1. KCdCl3 in Pnma, at 300 K: r²SCAN+rVV10 wavenumber below which vibrational modes carry 50% of the heat current 36 cm-1, wavenumber below which vibrational modes carry 90% of the heat current 107 cm-1
2. Cu2Ge2AsP3 in C2, monoclinic, T = 600 K: r²SCAN wavenumber below which vibrational modes carry 50% of the heat current 47 cm-1, wavenumber below which vibrational modes carry 90% of the heat current 106 cm-1
3. Mg4Te3S in Pmm2, orthorhombic, T = 300 K: r²SCAN+rVV10 wavenumber below which vibrational modes carry 50% of the heat current 37 cm-1, wavenumber below which vibrational modes carry 90% of the heat current 76 cm-1
4. Y3AgSiS7 in P63, hexagonal, T = 600 K: r²SCAN wavenumber below which vibrational modes carry 50% of the heat current 49 cm-1, wavenumber below which vibrational modes carry 90% of the heat current 111 cm-1